PBEsol gives TiMoCo2 [Cmmm, orthorhombic] a D(E) averaged from about 0.2 eV below to about 0.2 eV above E_F of 1.057 states/eV per atom, a mean Fermi velocity ⟨v_F⟩ of 3.414 10⁵ m/s, a Hill-averaged shear modulus G_H of 68.46 GPa, a modulus of elasticity (Hill average) of 187.2 GPa, an intraband plasma frequency ω_p (isotropic average) of 5.583 eV and a ρ_0λ averaged over transport directions of 6.309 10⁻¹⁶ Ω m². MS-PBEl predicts that Y3SbBi2 [P-3m1, trigonal] has a D(E) averaged from about 0.2 eV below to about 0.2 eV above E_F of 0.143 states/eV per atom.